Simulation summary

Compound & Space group & System & Theory & Remark & Result & measured \\
\hline
lanthanum selenide LaSe$_2$ & No. 14 & (001) surface, film 8.4 angstroms in thickness & r2SCAN meta-GGA & - & electron affinity χ 3.55 eV & - \\
Zn2TiO4 & P4322 & Hf substituting for Ti, 1 in 4 & r2SCAN meta-GGA & - & substitution energy -0.78 eV & - \\
magnesium titanium oxide Mg$_6$TiO$_8$ & No. 225 & point defect Ga$_\text{Mg}$, 4.17% Ga doping & SCAN+rVV10 & - & net spin magnetisation per cell 1.002 μB; maximum spin magnetic moment on a single atom 0.360 μB & - \\
MgZn2S3 & Cmc21 & (100) surface, 11.6 Å film & DFT (PBEsol) & - & electron affinity χ 3.62 eV & - \\
yttrium scandium aluminum nitride YScAl$_2$N$_4$ & No. 10 & neutral point defect Sc$_\text{Al}$ (site 2 of 2), 32-atom supercell, referenced to the pure elements & vdW-DF2 & doubtful: it includes the strain energy of another functional's geometry & ΔE$_f$ -0.63 eV & - \\
CuFSSr(100) slab & No. 129 & film 5.8 angstroms in thickness & PET-MAD-S 1.6 (machine-learned potential) & - & E$_{surf}$ 0.76 J/m2 & - \\
Fe$_2$PdNi intermetallic & No. 139 & (100) surface, film 7.2 angstroms in thickness & HSE06 hybrid DFT & doubtful: the cells may be in different spin or electronic states, so their differences needn't come from the stated change & electronic DOS in a window of about ±0.2 eV centered on the Fermi energy 0.335 states/eV per atom; near-E$_F$ spin polarization -38.74 % & - \\
Hf2Ta5NbC6 & R3m & far pair & OFR2 & - & electronic DOS in a window of about ±0.4 eV centered on the Fermi energy 0.410 states/eV per atom & - \\
TaWIr6 & P4/mmm & neutral Ta-on-Ir antisite (site 1 of 2), 32-atom cell & r²SCAN+SOC & - & electronic DOS in a window of about ±0.4 eV centered on the Fermi energy 0.440 states/eV per atom & - \\
LaPdGa intermetallic & No. 187 & - & r²SCAN+SOC & doubtful: it includes the strain energy of another functional's geometry & heat of formation -0.87 eV per atom & - \\
Mg$_2$HfZn$_3$ intermetallic & No. 123 & (101) surface, film 12.0 angstroms in thickness & DFT (PBEsol) & - & electron work function 4.03 eV & - \\
Cu$_2$Se$_4$SiZn & No. 31 & point defect Sb$_\text{Zn}$, 1 of 4 replaced & DFT (PBEsol) & doubtful: the moment doesn't fit the electron count, so bands are partly filled on this k-mesh & computed width of the largest electronic gap close to E$_F$ 0.309 eV; computed HOMO-LUMO gap 0.000 eV & undoped Cu2Se4SiZn (wurtz-stannite, Pmn21): band gap = 2.2 eV (indirect, E parallel to c, extrapolated to 0 K) \\
yttrium indium selenide Y$_4$InSe$_3$ & No. 139 & (100) surface, film 11.6 angstroms in thickness & r²SCAN+rVV10 & - & electron work function 3.32 eV & - \\
Ir$_2$AuZn$_4$ intermetallic & No. 65 & - & HSE06 hybrid DFT & - & electronic DOS in a window of about ±0.4 eV centered on the Fermi energy 0.220 states/eV per atom & - \\
molybdenum nitride MoN & No. 194 & point defect Zr$_\text{Mo}$ (site 1 of 2), 1 of 36 replaced & MACE-MPA-0 (machine-learned potential) & - & substitution energy -1.63 eV & - \\
MgIn$_2$ intermetallic & No. 139 & neutral point defect V$_\text{Mg}$, Mg-rich environment, 27 atoms per supercell & PET-OMat-S (machine-learned potential) & - & ΔE$_f$ 0.35 eV & - \\
RhCo$_3$Ni$_2$Al$_6$ intermetallic & No. 12 & (001) surface, film 12.2 angstroms in thickness & r2SCAN meta-GGA & - & electronic DOS in a window of about ±0.2 eV centered on the Fermi energy 0.377 states/eV per atom; near-E$_F$ spin polarization 17.37 %; maximum spin magnetic moment on a single atom 1.124 μB & - \\
Ti$_2$AlSn intermetallic & No. 123 & point defect Hf$_\text{Ti}$, 1 of 16 replaced & DFT (PBEsol) & - & electronic DOS in a window of about ±0.4 eV centered on the Fermi energy 0.761 states/eV per atom & - \\
ordered Bi$_2$S$_{1.5}$Se$_{1.5}$(110) slab & No. 26 & film 7.8 angstroms in thickness & DFT (PBEsol) & - & E$_{vac}$ − E$_{VBM}$ 5.36 eV & - \\
Fe$_3$Co$_2$Ni$_3$ intermetallic & No. 99 & - & EAM (force field) & - & B$_0$ 151 GPa & - \\
TaMoIr$_2$Co$_4$ intermetallic & No. 38 & point defect Re$_\text{Mo}$, 1 of 4 replaced & optB88-vdW & doubtful: it includes the strain energy of another functional's geometry & substitution energy 0.32 eV & - \\
Pd$_2$CuSn intermetallic & No. 123 & neutral point defect Sn$_\text{Cu}$, 32-atom supercell & r2SCAN meta-GGA & - & average outward breathing displacement of the defect's nearest neighbours 0.076 angstrom; max. displacement of host atoms 0.179 angstrom & - \\
AsCaMgPSr & No. 36 & neutral point defect V$_\text{As}$, 60-atom supercell, referenced to the pure elements & DFT (PBEsol) & - & ΔE$_f$ 3.80 eV & - \\
lanthanum cobalt aluminum oxide La$_2$CoAlO$_6$ & No. 148 & point defect Mg$_\text{Co}$, 1 of 4 replaced & r2SCAN meta-GGA & doubtful: the cells may be in different spin or electronic states, so their differences needn't come from the stated change & computed width of the largest electronic gap close to E$_F$ 1.270 eV & - \\